gaseous W(CO)4(SMe2), name: tetracarbonyl(dimethyl sulfide)tungsten
functional: G0W0@ωB97X-D3(BJ)//ωB97X-D3(BJ)
remark: not checked against measurements
electron binding energy of occupied level 7, numbered downward from the highest with degenerate levels taken together: 13.8 eV
electron binding energy of occupied level 8, numbered downward from the highest with degenerate levels taken together: 13.9 eV
electron binding energy of occupied level 9, numbered downward from the highest with degenerate levels taken together: 14.2 eV
electron binding energy of occupied level 10, numbered downward from the highest with degenerate levels taken together: 14.6 eV
electron binding energy of occupied level 11, numbered downward from the highest with degenerate levels taken together: 15.2 eV
electron binding energy of occupied level 12, numbered downward from the highest with degenerate levels taken together: 15.3 eV